DFT results

compound	system	functional	remark	result
amorphous In-Ga-Zn oxide (In:Ga:Zn = 2:1:1)	O atom (bonded to 1 In, 1 Ga and 1 Zn; 3.36 Å from the defect) at an O vacancy (charge +2; the missing O was bonded to 3 In; nearest metals In at 2.2 Å, In at 2.5 Å, Ga at 2.7 Å, Zn at 2.7 Å and Zn at 2.8 Å)	LAK on r2SCAN geometries	such values missed their lab check; a learned potential made the glass; includes a lasting rearrangement of the glass	nuclear quadrupole coupling constant C_Q of ¹⁷O 5.34 MHz
bare amorphous InGaZnO4	surface O atom (bonded to H and 2 Ga; 0.4 Å below the adsorbate-free surface's top heavy atom) beside reacted EtSH (split into C2H5S (on Zn) and H (on O)), coverage 0.86 per nm²	HSE06 ΔSCF on r2SCAN+rVV10 geometries	its lab check passed, but had no case like this; one small patch, and a learned potential made the glass; other products may be lower	oxygen 1s ionisation energy referred to the adsorbate-free surface's vacuum level after calibration against a single measured line 539.25 eV; O 1s BE shift from the substrate signal 3.20 eV
5-layer stack of BN in Ab Ca Bc Ca Ac stacking	site order: bottom to top, uppercase = anion	DFT-LDA	not checked against measurements	lattice constant a (taken from the isolated layer and kept fixed) 2.489 angstrom; potential step (top vacuum minus bottom vacuum) -149.3 mV; out-of-plane polarization P_2D (positive upward) -1.322 pC/m
gaseous HfF2(OH)2	name: difluorodihydroxohafnium	ωB97M-V//ωB97X-D3(BJ)	the ion is at best metastable	hafnium 6s content of the orbital containing the added electron in the relaxed negative ion 41 %; hafnium 5d content of the orbital containing the added electron in the relaxed negative ion 38 %; oxygen 2p content of the orbital containing the added electron in the relaxed negative ion 4 %; fraction of the excess-electron orbital not spanned by the occupied free-atom shells at the anion equilibrium geometry 15 %; r_rms (added-electron orbital, anion at its optimized geometry) 2.0 angstrom
shorted FeCAP made of (111)-oriented Pca21 ZrO2 and Ru(0001) electrodes	6-cation-layer monodomain film, sharp interfaces, hcp Ru electrodes strained to the film lattice, P referenced to cubic fluorite	RPBE on r2SCAN+rVV10 geometries	the same calculation in HSE06 missed its lab check	electron injection barrier at the electrode from which the polarization points away 1.44 eV; electron barrier height for polarization directed toward the interface 1.64 eV; p-type Schottky barrier with polarisation pointing away from the interface 2.47 eV; hole Schottky barrier height with polarization pointing toward the interface 2.27 eV
α-cristobalite SiO2(101) surface with 4.9 single silanol groups per nm²	band of the rock of CH3 bonded to N (the 2nd highest in wavenumber of 3 such; one mode per cell) at the reacting site after the step O-H* + Mo(NtBu)2(NMe2)2 → O-Mo(NtBu)2(NMe2)* + HNMe2, cell covering 1.6 square nanometres	r2SCAN+rVV10	not checked against measurements; the product may have lower forms	out-of-plane IR intensity per cell 1.0 km/mol
amorphous phase of In-Ga-Zn-O with 2:2:1 cation stoichiometry	Ga atom (bonded to 5 O at 1.86 to 2.06 Å) (the highest in coupling of 3 such), defect-free, melt-quenched sample 5	r2SCAN meta-GGA	such values missed their lab check; a learned potential made the glass	⁷¹Ga quadrupolar coupling constant C_Q 3.3 MHz; quadrupolar asymmetry parameter ηQ 0.42
aqueous-phase scission of the germanium–oxygen bond in GeCl3-OGeH3 (a molecular model for GeO2) by HCl	microsolvated by 3 additional H2O, c(preassociated etchant) = 1 mol/L, associative path	ωB97M-V/SMD//B3LYP-D4	this method missed its lab check; the change with temperature is unreliable	ΔG‡(80 °C, largest rise from reactants or any earlier minimum) 61.5 kJ/mol; decadic logarithm of the Eyring–Polanyi rate per bond in s⁻¹ at 80 °C with the pre-formed etchant complex at 1 mol dm⁻³ 3.8